{"compound": "monoclinic HfO2", "space_group": "P2_1/c, #14", "system": "Hf-site Au (AuHf), under the most favourable growth conditions for the dopant, Δμ_Au = 0 eV and Δμ_Hf = -9.21 eV relative to the elemental phases", "method": "r²SCAN with HSE06 band edges", "remark": "not checked against measurements", "formation energy in the +1 charge state with the Fermi level at the valence band maximum [eV]": 2.34, "formation energy in the 0 charge state with the Fermi level at the valence band maximum [eV]": 4.00, "formation energy in the -1 charge state with the Fermi level at the valence band maximum [eV]": 5.24, "formation energy in the -2 charge state with the Fermi level at the valence band maximum [eV]": 8.51, "formation energy in the -3 charge state with the Fermi level at the valence band maximum [eV]": 12.00, "E_form (E_F at midgap) [eV]": 2.40}
{"compound": "SrMgIn3", "space_group": "I-4m2", "system": "r2SCAN structure", "method": "r²SCAN + SOC", "G/A (ballistic) across (001) [×10¹⁵ S/m²]": 0.215, "G/A (ballistic) across (100) [×10¹⁵ S/m²]": 0.321, "G/A (ballistic) across (110) [×10¹⁵ S/m²]": 0.350, "G/A (ballistic) across (101) [×10¹⁵ S/m²]": 0.311, "G/A (ballistic) across (111) [×10¹⁵ S/m²]": 0.340}